First-principles data

RPBE run on C15 ZrMo2 [Fd-3m], +2.4% biaxial strain in the (001) plane finished: electronic DOS in a window of about ±0.2 eV centered on the Fermi energy = 0.572 states/eV per atom
WC run on PtIn2 [Fm-3m] finished: electronic DOS in a window of about ±0.2 eV centered on the Fermi energy = 0.380 states/eV per atom, average band velocity magnitude at EF = 11.32 10⁵ m/s
DFT-LDA run on antiperovskite Ti3AlC, -1.5% biaxial strain in the (001) plane finished: electronic DOS in a window of about ±0.2 eV centered on the Fermi energy = 0.599 states/eV per atom
DFT (PBE) run on L12 TaCo3 finished: electronic DOS in a window of about ±0.2 eV centered on the Fermi energy = 0.909 states/eV per atom, average band velocity magnitude at EF = 2.686 10⁵ m/s